Task: estimate the ωB97M(2)//PBE0-D3(BJ) result for the gas-phase reaction ZrCp(OiPr)3 → ZrCp(OH)(OiPr)2 + propene (remark: not checked against measurements).
Answer: reaction enthalpy at 298 K 74.9 kJ/mol

Q: What does r²SCAN + Boltzmann transport with electron-phonon scattering give for B2 AgZn (remark: this method missed its lab check on Hall coefficients for a constant mean free path; the functionals disagree on the Hall coefficient's sign)?
A: The ordinary weak-field Hall coefficient at 295 K (negative if electron-like) is 0.057 ×10⁻¹⁰ m³/C and the phonon-limited Hall mobility at 295 K is 1.1 cm²/(V s).

Task: estimate the harmonic transition-state theory on RPBE//rev-vdW-DF2 result for the surface step Co(CH2CHCH2)* + O* → Co(CH2CHCH)* + OH* on the (0001) face of cobalt.
Answer: log10 of the forward rate constant in s⁻¹ (200 °C, per site at unit coverages) 2.3, log10 of the forward rate constant in s⁻¹ (300 °C, per site at unit coverages) 4.2, log10 of the forward rate constant in s⁻¹ (400 °C, per site at unit coverages) 5.5 and log10 of the backward rate constant in s⁻¹ (300 °C, per site at unit coverages) 7.3

Task: estimate the DD-PBE0 on r²SCAN+rVV10 geometries result for rutile-phase TiO2 containing 1 Zn and 2 Ta in place of Ti atoms per 8 formula units (most stable configuration found, fully relaxed cell, orthorhombic Imm2) (remark: not checked against measurements).
Answer: calculated band gap 3.39 eV

Task: estimate the PBEsol + Boltzmann transport with electron-phonon scattering result for cubic LiTl (Pm-3m, no. 221) (remark: the same calculation in r2SCAN missed its lab check; the phonons aren't converged).
Answer: phonon-limited resistivity at 295 K 10.4 μΩ cm and electron mean free path at 295 K, as ρλ over the phonon-limited resistivity 8.20 nm

Task: estimate the DFT (r2SCAN) result for the point defect Cu_{N} in cubic ZrN (Fm-3m, no. 225) (rich limits from the elemental reference phases or the onset of spontaneous vacancy formation, neglecting secondary compound phases) (remark: not checked against measurements).
Answer: solution energy (Zr-rich, Cu from bulk Cu) 2.35 eV and solution energy (N-rich, Cu from bulk Cu) 4.57 eV

Task: estimate the r²SCAN+rVV10 result for AlCl3 adsorbed on Si(100)-(2×1), with one OH and one H on each dimer, and every OH on the same side of the row (coverage 0.85 per nm², intact).
Answer: vacuum level shift on adsorption 0.94 eV

Q: What does LAK on r²SCAN geometries give for a Ga atom (bonded to 4 O; 3.16 Å from the defect) at an O vacancy holding two H (charge 0; as two H on metals; the missing O was bonded to 2 In and 2 Ga; nearest metals Ga at 2.1 Å, In at 2.1 Å, Ga at 2.2 Å, In at 2.5 Å and Ga at 3.3 Å) in amorphous oxide of In and Ga in the atomic ratio 3:1 (remark: such values missed their lab check; a learned potential made the glass; the sign means little, as η is near 1)?
A: The quadrupole coupling C_Q of ⁷¹Ga is -12.4 MHz.

Task: estimate the RPBE//rev-vdW-DF2 result for the decomposition of chemisorbed or physisorbed SiClF2 to surface-bound SiClF and F on Ni/Si-terminated NiSi(111) (remark: not checked against measurements).
Answer: reaction energy (each species adsorbed separately) -0.32 eV

Q: What does rev-vdW-DF2//r²SCAN+rVV10 give for the reaction ZnCl2(DME)* + 2 H* (on O) → Zn vacancy holding 2 H + ZnCl2(DME)(g) (DME = 1,2-dimethoxyethane) at a top Zn atom (originally bonded to 3 O) on bare wz-ZnO(10-10) (in-plane supercell area: 1.34 nm2) (remark: not checked against measurements; a state may be metastable)?
A: The desorption energy of the etch product is 2.74 eV.

Task: estimate the r²SCAN ΔSCF on r²SCAN+rVV10 geometries result for a Cl atom (in Cl2MoO; bonded to Mo) of the adsorbed product of the step MoO2Cl2 → MoOCl2* + O* on Ru(0001) (clean surface) (coverage 0.99 × 10¹⁴ cm⁻²) (remark: not checked against measurements; the product may have lower forms).
Answer: core-level Cl 2p3/2 binding-energy shift (relative to Cl bonded to Mo in gaseous MoO2Cl2, after adding the adsorbate-free surface's work function) -3.45 eV, initial-state part of the Cl 2p3/2 shift (relative to Cl bonded to Mo in gaseous MoO2Cl2, after adding the adsorbate-free surface's work function) -0.98 eV and final-state (screening) part of the Cl 2p3/2 shift (relative to Cl bonded to Mo in gaseous MoO2Cl2, after adding the adsorbate-free surface's work function) -2.47 eV

Task: estimate the r²SCAN+rVV10 result for MeNH2 adsorbed on hydroxylated α-Al2O3(0001), with 15.3 bridging OH per nm² (molecular adsorption, coverage 0.73 nm⁻²) (remark: not checked against measurements).
Answer: adsorption energy (negative if bound) -0.57 eV

Q: What does harmonic transition-state theory on optB88-vdW//rev-vdW-DF2 give for the reaction Al(CH3CH(CH2)CH3)2(acac)* → Al(CH3CH(CH2)CH3)2* + acac* on Al-terminated RuAl(100) (acac: acetylacetonate) (remark: the same calculation in rev-vdW-DF2 missed its lab check on barriers; a lower path, on which other bonds change too, may exist; a much lower path may exist; no saddle, and the path may rise further)?
A: The log10 of the forward rate constant in s⁻¹ (200 °C) is -10.8, the log10 of the forward rate constant in s⁻¹ (300 °C) is -6.3, the log10 of the forward rate constant in s⁻¹ (400 °C) is -3.1, the log10 of the backward rate constant in s⁻¹ (300 °C, per site at unit coverages) is 6.6 and the log10 of the reaction probability per collision from the gas (300 °C) is -0.3.

Task: estimate the transition-state theory on r²SCAN+rVV10 result for the reaction ethanedithiol → S* + C2H4* + S* + H* + H* (in which further bonds part too; ethanedithiol = 1,2-ethanedithiol) on bare W(110) (1.13 nm² cell, gas at 10 Pa) (remark: this method missed its lab check on sticking probabilities; other bonds change too; the saddle covers only part of the step; the saddle may be that of another motion; with estimated vibrations).
Answer: log10 of the net rate per site in s⁻¹, ignoring competing reactions (150 °C) 4.4, log10 of the net rate per site in s⁻¹, ignoring competing reactions (250 °C) 4.4, log10 of the net rate per site in s⁻¹, ignoring competing reactions (350 °C) 4.3 and log10 of the net rate per site in s⁻¹, ignoring competing reactions (450 °C) 4.3

Q: What does r²SCAN on r²SCAN+rVV10 geometries give for a free-standing (110) slab of polar orthorhombic (Pca21) Hf0.5Zr0.5O2 with 8 cation layers (polar direction c, Hf/Zr/Hf/Zr plane sequence, each surface loses 2 O per 37 Å² cell and gains 2 F per O lost) (remark: not checked against measurements)?
A: The surface energy (mean of both faces, relative to the crystal and free HF and H2O at 0 K) is -0.55 J/m², the energy relative to the bulk monoclinic (P21/c) phase and free HF and H2O at 0 K is -102.6 meV per cation, the energy of the crystal that it was cut from relative to the bulk monoclinic (P21/c) phase is 55.3 meV per cation, the energy change from the bare film (per O replaced by 2 F, taking up HF and giving off H2O, negative if favorable) is -2.610 eV and the magnitude of the difference between its faces' vacuum levels is 0.00 eV.

Q: What does PBE0-D3(BJ) give for gaseous CHCCHCCCHCHO?
A: The dipole moment is 4.04 D, the HOMO energy is -7.32 eV, the calculated HOMO-LUMO gap is 4.09 eV, the zero-point energy is 211.8 kJ/mol and the standard entropy at 298 K is 369 J/(mol K).